First-principles data

With r²SCAN on HSE06 geometries, we obtain for Br on O's site in monoclinic HfO2 (P21/c) (charge +2, spin 1/2, on the O site with 3 Hf at a mean 2.08 Å, about C1 symmetry, nucleus: O with 3 Hf at 2.12 to 2.30 Å and 1 Br at 2.34 Å, with the most spin) (remark: this charge is never the stable one) a quadrupolar coupling constant χ of oxygen-17 of -7.93 MHz and a spin-up minus spin-down electron count in the atom's Voronoi cell of 0.513 electrons.
With PBEsol, we obtain for the band of the C-C stretch of CH3 bonded to C (mixed with the C-C stretch of C bonded to three C and Ru; skeletal bend at Ru bonded to six C and O; the lower in wavenumber of 2 such; one mode per cell) at the reacting site after the step Ru(dmbd)(CO)3 → Ru(dmbd)(CO)2* + CO (dmbd = 2,3-dimethylbutadiene) on α-Al2O3(0001) (hydroxylated, bridging OH: 15.3 nm⁻²) (cell covering 1.4 square nanometres) (remark: the product may have lower forms) a d_avg of the bonds involved in the stretching mode of 1.497 angstrom.
Calculations on the reaction 2 MoF6(g) + 4 (CH3)3CNH2(g) → Mo2N(s) + 4 CH3C(CH2)CH3(g) + 3/2 N2(g) + 12 HF(g) with optB88-vdW//rev-vdW-DF2 (remark: this method missed its lab check, putting depositions too far uphill) yield an electronic energy of reaction of 8.39 eV, a free energy of reaction, ΔGr, at 200 °C and a partial pressure of 1 bar for each gas of -0.57 eV, a free energy of reaction, ΔGr, at 300 °C and a partial pressure of 1 bar for each gas of -2.25 eV and a free energy of reaction, ΔGr, at 400 °C and a partial pressure of 1 bar for each gas of -3.94 eV.
Calculations on Ti(Mg) in ordered Mg0.75Cd0.25Te (P-43m) (ordered alloy, at the chemical-potential limit that minimizes the defect formation energy, μ_Ti = -0.69 eV and μ_Mg = -1.02 eV referenced to the elements) with r²SCAN+rVV10 with HSE06 band edges (remark: not checked against measurements) yield an E_form at the VBM (q = +2) of -0.90 eV, an E_form at the VBM (q = +1) of -0.33 eV, an E_form at the VBM (q = 0) of 0.99 eV, an E_form at the VBM (q = -1) of 4.24 eV, an E_form at the VBM (q = -2) of 7.15 eV and a formation energy (EF = Eg/2) of 0.99 eV.
With r²SCAN with a full core hole, we obtain for an O atom (neighbours Ga at 1.85 Å (which has 4 O), In at 2.08 Å (5 O), In at 2.31 Å (5 O); 2.19 Å from the defect) at an O vacancy (charge +2; the missing O was bonded to 2 In and 2 Ga; nearest metals In at 2.1 Å, Ga at 2.2 Å, In at 2.2 Å, Ga at 2.5 Å and Ga at 3.7 Å) in amorphous In-Ga-O with In:Ga = 2:1 (broadening width 1 eV, energies corrected to reproduce the experimental peak in ZnO) (remark: such values missed their lab check; a learned potential made the glass) an O K-edge absorption onset at a cross section of 0.25 Mb of 530.91 eV, an intensity-weighted mean energy of the O K-edge absorption (528–548 eV) of 538.24 eV, a location of the 1st of 3 maxima in the O K-edge absorption cross-section of 533.8 eV, an O K-edge NEXAFS peak energy (2nd peak out of 3) of 537.8 eV and an O K-edge photoabsorption peak location (no. 3 of 3) of 544.2 eV.
With optB86b-vdW on r²SCAN geometries, we obtain for Cr(Si) in cobalt disilicide (CoSi2) (Fm-3m) (chemical potentials bounded by the elemental phases or spontaneous vacancy formation, competing compounds not considered) (remark: not checked against measurements) a heat of solution of bulk chromium at the Co-rich limit of -0.04 eV and a heat of solution of bulk chromium at the Si-rich limit of 0.63 eV.
Calculations on the gas-phase oxidative addition Rh(EtCp)(CO) + HF → RhH(EtCp)F(CO) with ωB97X-D3(BJ) yield a molar activation entropy from infinitely separated reactants along the singlet reaction path at 1 bar and 298 K of -147.9 J/(mol K) and a vibrational zero-point component of Δ‡H on the singlet PES referenced to the separated reactants of 0.3 kJ mol⁻¹.
With HSE06 on r²SCAN geometries, we obtain for a Ga atom (bonded to 4 O; 3.80 Å from the defect) at interstitial H (charge +1; as a hydroxyl; nearest metals Zn at 2.3 Å, Ga at 2.4 Å, Zn at 2.8 Å, Ga at 3.0 Å and Ga at 3.1 Å) in amorphous Ga-Zn oxide (Ga:Zn = 2:1) (remark: such values missed their lab check; a learned potential made the glass) a ⁷¹Ga quadrupole coupling C_Q (eQV_zz/h) of -21.4 MHz.
With HSE06 ΔSCF on r²SCAN+rVV10 geometries, we obtain for a surface Zr atom (bonded to 6 O, and to N of the adsorbate; 1.3 Å below the adsorbate-free surface's top heavy atom) beside intact adsorbed benzotriazole on hydroxylated monoclinic ZrO2(-111) surface (4.5 bridging OH/nm²) (surface coverage 0.75 nm⁻²) (remark: its lab check passed, but had no case like this; at best metastable, as a reacted form is lower; a bond of the surface opens; less sure for a transition metal in a compound) a Zr 3d5/2 core-level shift with respect to the substrate line of 0.26 eV.
With HSE06, we obtain for an As-substituted Si dangling-bond center (two C and one N back-bond neighbors) near the interface of nitrided SiO2 with the (11-20) face of 4H-SiC (0.7 Å into the 4H-SiC from interface 2) (remark: one site in one model) a M_tot (spin) for charge state -1 of 1 μ_B, a d(As–N), shortest bond of the As atom, q = -1 of 1.938 angstrom, a q_IAO(As), charge state -1 of 0.45 e and a highest Hirshfeld atomic spin density, on As, q = -1 of 0.49 μ_B.
With r²SCAN+rVV10, we obtain for a surface In atom (bonded to 3 As, and to 2 F of the adsorbate; 2.4 Å below the adsorbate-free surface's top heavy atom) beside reacted ClF3 (split into Cl (on As and In), F (on Ga), F (on In) and F (on Ga and In)) on bare In0.5Ga0.5As(110) surface (surface coverage 0.69 nm⁻²) (remark: the alloy is an ordered stand-in; other products may be lower) a shortest In–As bond length of 2.61 angstrom, a longest In–As bond length of 2.64 angstrom, a shortest In–F bond length to the adsorbate of 2.11 angstrom and a length of the longest indium–fluorine bond to the adsorbed species of 2.27 angstrom.
With r2SCAN, we obtain for Co substituted for W at the (211) twin boundary of C11b-type WSi2 (W-site substitution at the loosest site, GB area per solute 0.85 nm²) (remark: not checked against measurements) an impurity segregation energy with respect to a substitutional lattice site in bulk WSi2 (negative if bound) of -0.22 eV.
With r2SCAN, we obtain for Cr(Hf) in ordered Hf0.5Zr0.5O2 (Pc) (total spin moment of 1 μB in the +1 charge state and 2 μB in the 0 charge state) (remark: such barriers missed their lab check, and real ones can be far lower) a classical electron trapping barrier from configuration-coordinate potential energy curves, defect charge +1 before capture of 1.58 eV.
Calculations on the Si(B)–Si(B) pair in h-boron nitride (P63/mmc) (at the measured lattice, charge +1, spin 1/2, about C1 symmetry, nucleus: N with 1 B at 1.43 Å and 2 Si at 1.65 to 1.71 Å, 1.71 Å from the atom with the most spin) with HSE06 yield a p-orbital spin population in the atom's PAW sphere of 0.047 electrons.
Calculations on the band of the O-H stretch of hydrogen-bonded OH bonded to Si (the higher in wavenumber of 2 such; one mode per cell) at the reacting site after the step O-H* + O-Hf(OH)3* → (O)2Hf(OH)2* + H2O (earlier: HfCl4 binds at O-H and loses Cl as HCl, then H2O replaces the grafted group's Cl with OH, releasing HCl (three times)) on amorphous SiO2 with 4.1 OH per nm² (1.5 nm² cell) with PBEsol (remark: such values missed their lab check in r2SCAN+rVV10; one small patch, and a learned potential made the glass; the product may have lower forms) yield a band position (harmonic approximation) of 3190 1/cm.
Calculations on the reaction InMe3 → InMe2* + Me* (dissociative adsorption) on bare GaAs(110) surface (cell cross-section 1.35 nm² parallel to the surface) with r²SCAN+rVV10 (remark: this method missed its lab check on barriers; a lower path may exist; no saddle was found; the barrier from the intact adsorbed state is unknown) yield an E_act, measured from the start of the reaction coordinate of 0.00 eV.
With HSE06, we obtain for Si(O) in ordered Mg0.5Zn0.5O (Pmc21) (chemically ordered alloy, host site 2a with 2 Mg/2 Zn coordination, d_avg = 1.98 Å) (remark: a charge may not be stable; the host's gap may be too narrow) an E(5+/4+) - E_VBM of 1.21 eV and an E_CBM - E(5+/4+) of 2.65 eV.
Calculations on the etch step (*Si)3Si(CH3) + HCl(g) → (*Si)2SiCl(CH3) + *SiH (HCl breaking the Si-Si back bond) on Si(111):H (1 H per top Si) (computational cell spanning 1.15 nm² in the surface plane) with r²SCAN+rVV10 yield a ΔZPE‡ (relative to the adsorbed state) of -0.04 eV, a ZPE correction to the transition-state energy relative to the separated reactants of -0.02 eV, a zero-point vibrational energy (ZPVE) correction to the pre-reaction adsorption energy of 0.02 eV and a ZPE(product) − ZPE(separated reactants) of 0.08 eV.
Calculations on gallium oxide (Ga2O3) (C2/m) (β-Ga2O3 structure, b < c < a, β = 104°, uniaxial compression along [001], all other stress components relaxed) with r2SCAN (remark: past the first instability in r2SCAN) yield an ε_trans along [010] at ε_axial = −12% of -0.4 %, an ε_trans along [010] at ε_axial = −14% of -0.5 %, an ε_trans along [010] at ε_axial = −16% of -0.6 %, an ε_trans along [010] at ε_axial = −18% of -0.6 %, an ε_trans along [010] at ε_axial = −20% of -0.7 % and an ε_trans along [010] at ε_axial = −22% of -0.8 %.
With CCSD(T)//ωB97X-D3(BJ), we obtain for the gas-phase dissociative ionization e⁻ + VCl3(NHMe) → VCl2(NHMe) + Cl⁺ + 2 e⁻ (remark: not checked against measurements; some of this molecule's thresholds have a large triples correction) a thermochemical threshold at 0 K of 16.51 eV.
With r²SCAN+rVV10//rev-vdW-DF2, we obtain for the conversion of Ru(acac)2(CO)2* to co-adsorbed Ru(acac)(CO)2* and acac* on Ru(10-15) covered beforehand with 5.9 Si per nm² (1.69 nm² cell, acac: acetylacetonate) (remark: the same calculation in rev-vdW-DF2 missed its lab check on clean surfaces' barriers; DFT didn't follow the whole path) an Ea from the adsorbed reactant of 0.85 eV and an ETS − E(gas-phase reactant) of -1.55 eV.
Calculations on an F atom (bonded to 2 Ti of the surface) of reacted NF3 (split into NO (with O from the slab, with no bond to the surface) and 3 × F (on Ti)) on clean (101)-oriented anatase-type TiO2 surface (surface coverage 0.86 nm⁻²) with HSE06 ΔSCF on r²SCAN+rVV10 geometries (remark: not checked against measurements; other products may be lower) yield a F 1s core-level shift (CLS) from the line of F bound to N in gas-phase NF3 of -4.28 eV.
With rev-vdW-DF2, we obtain for Ni(CH2CHCH2)2 adsorbed on Cl-precovered (7.8 nm⁻²) Si-terminated NiSi2(111) (1.15 nm² of surface per periodic cell) (remark: a rough estimate, and no saddle; the path's top lies elsewhere) an energy barrier for the molecule to penetrate the adlayer, relative to the gas phase of 1.75 eV.
With RPBE + harmonic transition-state theory on rescaled r²SCAN geometries and vibrations, we obtain for interstitial N diffusion in niobium trialuminide (NbAl3) (I4/mmm) (transport along [001], the axis of lowest mobility) (remark: not checked against measurements) a common logarithm of the diffusion constant in m² s⁻¹ at 100 °C of -21.9, a common logarithm of the diffusion constant in m² s⁻¹ at 400 °C of -14.7, a common logarithm of the diffusion constant in m² s⁻¹ at 800 °C of -11.3, an apparent activation energy of the diffusion coefficient at 400 °C of 1.20 eV and a log10 of the diffusion pre-exponential factor D0 (m²/s) at 400 °C of -5.7.